Computed values

crystal, system, functional, remark, adsorption energy (negative if bound) [eV]
"CH3 adsorption complex on OH-covered amorphous Al2O3, with 7.2 OH groups/nm²", "adsorbed without dissociation, 0.90/nm²", r2SCAN+rVV10, "not checked against measurements; one small patch, and a learned potential made the glass; the surface is metastable, as it has a lower form", -0.35
trimethyl(pyrrolidino)silane adsorbed on α-cristobalite SiO2(101) with 4.9 single silanols per nm², "coverage 0.61 per nm², intact", RPBE-D3//r2SCAN+rVV10, the same calculation in r2SCAN+rVV10 missed its lab check, -1.04
NH2 on a-HfO2 with 6.7 F per nm², "adsorbed without dissociation, 0.84/nm²", HSE06-D3//r2SCAN+rVV10, "not checked against measurements; one small patch, and a learned potential made the glass; the surface is metastable, as it has a lower form; a bond of the surface opens", -1.31
H2O on 1 ML H-capped Si(111) (one H atop each top Si), "adsorbed without dissociation, 0.87/nm²", RPA@PBEsol//r2SCAN+rVV10, not checked against measurements, -0.05